DFT results

* ZnO (wurtzite), Na content 4.17% and Al content 4.17% of cation sites, zero stress, single Zn44Na2Al2O48 SQS, lowest-energy unconstrained switching path found, 48 f.u. reversed: r²SCAN+rVV10 (remark: not checked against measurements) switching barrier 58.4 meV per formula unit